Computed values

## Mo segregant at the N-terminated Cu(111)/WC-type TaN(0001) coincidence interface, preferred site, area per solute 0.66 nm², surface cell ratio 4:3, relative rotation 30°, residual TaN strain -0.6% / -0.6%
r2SCAN meta-GGA results
remark: an idealized interface, with no sites tried inside the TaN; the two sides sheared, so it depends on the coverage
minimum Mo-N distance from the solute: 1.95 Å
minimum Mo-Cu distance from the solute: 2.58 Å
QTAIM charge of the Mo solute: 1.38 e
atomic magnetic moment of the Mo solute, Hirshfeld partitioning: 0.00 μ_B
atomic volume of the Mo solute (Voronoi): 11.1 Å³